## gaseous Al2(NMe2)4(Me)2 in the saturated vapor over solid Al2(NMe2)4(Me)2, P21/c molecular crystal, 4 f.u. per primitive unit cell, hypothetical packing using the Ga analogue as template, disorder reduced to one ordered configuration
rev-vdW-DF2 results
remark: this method missed its lab check on differences between like compounds; melting and decomposition are ignored; this method overstates metal-organics' vapor pressures, on average over tenfold; this functional's sublimation energies depend on the pseudopotentials
vapor mole fraction y$_{i}$ at P$_{sat}$ = 1 Torr: 1

## gaseous GaC4Cl2H10N in the saturated vapor over solid Ga2(NHtBu)2Cl4, molecular crystal, space group P21/c, 2 formula units per primitive cell
r2SCAN+rVV10//rev-vdW-DF2 results
remark: the same calculation in rev-vdW-DF2 missed its lab check on differences between like compounds; melting and decomposition are ignored; a very soft mode may overstate the entropy and pressure
vapor mole fraction y$_{i}$ at P$_{sat}$ = 1 Torr: 5e-08

## gaseous TiC10H24N2O4 in the saturated vapor over solid Ti2(dmae)4(C2H4O2)2 (C2H4O2 has SMILES [O-]CC[O-]), molecular crystal, space group P-1, Z = 1 in the primitive cell
PBE0-D4//rev-vdW-DF2 results
remark: the same calculation in rev-vdW-DF2 missed its lab check on differences between like compounds; melting and decomposition are ignored; this method overstates metal-organics' vapor pressures, on average over tenfold
vapor mole fraction y$_{i}$ at P$_{sat}$ = 1 Torr: 0.51